Within PET-OMat-S (machine-learned potential), Cu₂HgSiSSe₃ [Cm, No. 8] is found to have a modulus of rigidity (Hill average) of 22.86 GPa, a Young's modulus (Voigt–Reuss–Hill average) of 60.92 GPa, a Poisson's ratio (Voigt–Reuss–Hill average) of 0.333, a longitudinal sound speed in the polycrystalline material of 3.955 km/s, a S-wave velocity of the polycrystalline material of 1.981 km/s and a θD^el of 235.2 K.

Zr3Ge [Pm-3n] was studied in PET-OMat-S (machine-learned potential), where its modulus of rigidity (Hill average) equals 32.33 GPa, its Young's modulus (Voigt–Reuss–Hill average) equals 87.38 GPa, its single-crystal elastic constant C11 equals 157.2 GPa, its single-crystal elastic constant C12 equals 68.25 GPa, its single-crystal elastic constant C44 equals 26.06 GPa and its Poisson's ratio (Voigt–Reuss–Hill average) equals 0.351.